compound & symmetry & case & functional & remark & surface energy γ [J/m^2] \\
\hline
PtPd5GeSi2 & Amm2 & (010) face, 22.3 Å slab & HSE12s & doubtful: it includes the strain energy of another functional's geometry & 1.4 \\
ordered Hf0.25Zr0.5Ti0.25N & P-6m2 & (11-20) face, 6.2 Å slab & r²SCAN+SOC & doubtful: it includes the strain energy of another functional's geometry & 2.5 \\
YbRu2Si2 & I4/mmm & (100) face, 8.3 Å slab & HSE06 & doubtful: it includes the strain energy of another functional's geometry & 2.2 \\
LaBi2Sb2 & Cmcm & (001) face, 4.7 Å slab & PBEsol & - & 0.6 \\